Within r²SCAN, tetragonal WCu₄ in I4/m, No. 87 is found to have an atomic volume of 12.4 A^3/atom.

tetragonal CaVMnP₂ in I4̄m2, No. 119 was studied in r²SCAN (remark: doubtful), where its atomic volume equals 17.7 A^3/atom.